DFT results

r²SCAN run on tetragonal Mg2FePt9 (P4/mmm) finished: elastic constant (C11) = 302 GPa, elastic constant (C12) = 176 GPa, elastic constant (C13) = 177 GPa, elastic constant (C33) = 301 GPa, elastic constant (C44) = 114 GPa, elastic constant (C66) = 113 GPa
r2SCAN with spin–orbit coupling run on tetragonal MoCoGa (I4mm) finished: orbital moments (spins along c, Mo) = -0.002 μB, orbital moments (spins along c, Co) = 0.035 μB, orbital moments (spins along a, Mo) = 0.005 μB, orbital moments (spins along a, Co) = 0.038 μB
r2SCAN+rVV10 run on orthorhombic AgPbUS4 (Imma) finished: electron effective mass = 8.80 electron masses
r2SCAN+rVV10 run on rhombohedral RbGdTeSe (R3m) finished: mean Bader charge (Rb) = 0.78 e, mean Bader charge (Gd) = 1.82 e, mean Bader charge (Te) = -1.26 e, mean Bader charge (Se) = -1.35 e
r²SCAN run on monoclinic Mo2Be3B2 (C2/m) finished: colour CIELAB (L*) = 77, colour CIELAB (a*) = 0.00, colour CIELAB (b*) = 5, colour CIELAB (C*) = 5
r2SCAN+U run on Rb4PbCu3F12 (Im-3m) finished: formation energy = -2.44 eV per atom
r2SCAN+rVV10 run on tetragonal Tl2SeBr4Cl2 (I4/mmm) finished: volume = 28.8 Å³ per atom
r²SCAN run on tetragonal Pt12AgIn3 (P4/mmm) finished: mean Bader basin volume (Pt) = 17.1 Å³, mean Bader basin volume (Ag) = 13.5 Å³, mean Bader basin volume (In) = 12.7 Å³
r²SCAN run on monoclinic Sr3Ga2Ge4 (C2/m) finished: colour CIELAB (L*) = 69, colour CIELAB (a*) = -2, colour CIELAB (b*) = -4, colour CIELAB (C*) = 4
HSE run on orthorhombic germanium telluride (Cmcm) finished: calculated least direct gap = 0.82 eV, calculated band gap with spin-orbit coupling = 0.42 eV, calculated least direct gap with spin-orbit coupling = 0.76 eV; vs experiment: GeTe (amorphous): optical gap = 0.52 eV (298 K, photon energy where absorption coefficient is 100 cm-1)
r²SCAN run on monoclinic tantalum pentoxide (C2/m) finished: energy above hull = 152 meV/atom, cohesive energy = 7.24 eV/atom, density = 5.98 g/cm³, formation energy with spin-orbit coupling = -2.934 eV/atom; vs experiment: Ta2O5 (rhombic): cohesive energy = 7.1745 eV per atom (0 K); Ta2O5 (tetragonal (high)): density = 8.5 g/cm³; Ta2O5 (β): formation enthalpy = -489 kcal/mol, or -3.029 eV/atom (powder, 298.15 K, combustion bomb calorimetry)
r²SCAN run on tetragonal Sr2Ir3AuSn4 (P-4m2) finished: mean Bader charge (Sr) = 1.44 e, mean Bader charge (Ir) = -1.34 e, mean Bader charge (Au) = -0.82 e, mean Bader charge (Sn) = 0.49 e
r²SCAN run on Zr6RuTe2 (P-62m) finished: unscreened plasma energy of free electrons = 3.52 eV, least unscreened plasma energy over polarisations = 2.14 eV, lowest plasmon = 17.97 eV, sunlight absorbed by an opaque piece = 42 %, daylight through a 10 nm film = 21 %, width of hyperbolic range = 0.00 eV
r2SCAN+rVV10 shifted to the HSE06 gap run on monoclinic C14H8Cl4K2O5 (C2/c) finished: refractive index at 589 nm (along b) = 1.64, refractive index at 589 nm (perpendicular to the ab plane) = 1.83, refractive index at 589 nm (along a) = 1.91
r2SCAN+rVV10 run on monoclinic Ba3AsI2 (C2/m) finished: mean Bader basin volume (Ba) = 30.9 Å³, mean Bader basin volume (As) = 47.9 Å³, mean Bader basin volume (I) = 52.5 Å³
r²SCAN run on tetragonal LaNiAl6 (P4/mmm) (remark: metallic, and in good metals electrons carry most of the heat) finished: bulk over shear modulus = 1.44, longitudinal sound speed = 6.60 km/s, transverse sound speed = 3.96 km/s, mean sound speed = 4.38 km/s, Debye temperature = 493 K, minimum lattice thermal conductivity = 1.2 W/(m K)
r2SCAN+rVV10 run on triclinic C16H26N2S2 (P-1) finished: electrons per atom (filled shells, C 2p) = 2.9, band centre from the valence band top (filled shells, C 2p) = -5.36 eV, electrons per atom (filled shells, H 1s) = 0.7, band centre from the valence band top (filled shells, H 1s) = -5.38 eV, electrons per atom (filled shells, N 2p) = 3.3, band centre from the valence band top (filled shells, N 2p) = -4.21 eV
r2SCAN+U run on Ni3Mn3Te2O16 (Cm) finished: electrons per atom (filled shells, Ni 3d) = 8.1, band centre from the valence band top (filled shells, Ni 3d) = -3.55 eV, electrons per atom (filled shells, Mn 3d) = 4.8, band centre from the valence band top (filled shells, Mn 3d) = -4.61 eV, electrons per atom (filled shells, Te 5s) = 0.7, band centre from the valence band top (filled shells, Te 5s) = -10.74 eV
r²SCAN run on Pd4PtCu7 (P-3m1) finished: reflectance (450 nm) = 58 %, reflectance (550 nm) = 65 %, reflectance (633 nm) = 70 %, reflectance (650 nm) = 70 %
r2SCAN+rVV10 run on rhombohedral BaSrCuZn (R3m) finished: shear modulus = 7.1 GPa, Young's modulus = 19.0 GPa, Poisson ratio = 0.34, density = 4.26 g/cm³, hydrostatic bulk modulus = 18.7 GPa, universal anisotropy index = 1.5
r2SCAN+rVV10 run on orthorhombic Sc2S2BrCl (Pmm2) finished: field gradient Vzz (Br) = -10.9 ×10²¹ V/m², field gradient's asymmetry (Br) = 0.05, quadrupole coupling size (Br) = 81.4 MHz, highest NQR line (Br) = 40.7 MHz, field gradient Vzz (Cl) = -4.90 ×10²¹ V/m², field gradient's asymmetry (Cl) = 0.60
r²SCAN run on monoclinic Co6NiPd (C2/m) finished: states at the Fermi level = 0.62 per eV per atom
r2SCAN with spin–orbit coupling run on cubic ZrWFe4 (F-43m) finished: spin magnetisation = 1.30 T
r²SCAN run on monoclinic C13H12ClN3O4 (C2/c) finished: r2SCAN gap without the coupling = 1.90 eV
HSE run on rhombohedral Fr2KMo3F12 (R-3m) finished: calculated least direct gap = 3.29 eV
r²SCAN run on hexagonal YAu5 (P-62m) finished: resistivity times mean free path along worst axis = 15.0 ×10⁻¹⁶ Ω m²
r2SCAN+rVV10 run on monoclinic C3H8CaNO7P (P2_1) finished: elastic constant (C11) = 65.4 GPa, elastic constant (C12) = 18.9 GPa, elastic constant (C13) = 25.6 GPa, elastic constant (C22) = 54.8 GPa, elastic constant (C23) = 21.1 GPa, elastic constant (C33) = 101 GPa
r2SCAN+rVV10 run on triclinic KPdHCl6 (P-1) finished: formation energy = -0.98 eV per atom
r²SCAN run on orthorhombic Cr2Rh3Ir3 (Pmmm) finished: sizes of spin moments (with spin-orbit coupling, Cr) = 2.45 μB, sizes of spin moments (with spin-orbit coupling, Rh) = 0.34 μB, sizes of spin moments (with spin-orbit coupling, Ir) = 0.36 μB, net spin moment (with spin-orbit coupling) = 2.86 μB per formula unit
r2SCAN+rVV10 shifted to the HSE06 gap run on trigonal TmInSnCl6 (P312) (remark: 4f levels left out) finished: onset of direct absorption at 1 per μm = 4.09 eV, calculated onset above band gap = 0.03 eV, onset of direct absorption at 10 per μm = 4.52 eV, direct absorption at 589 nm = 0.00 per μm, efficiency of an ideal solar cell 0.5 μm thick by direct absorption = 0.0 %
r2SCAN+U run on triclinic RaMnP2O7 (P-1) finished: hole mass (at 4° from [110]) = 22 m_e
r²SCAN run on V4W5Mo (C2/m) finished: mean Bader basin volume (V) = 10.9 Å³, mean Bader basin volume (W) = 17.7 Å³, mean Bader basin volume (Mo) = 16.3 Å³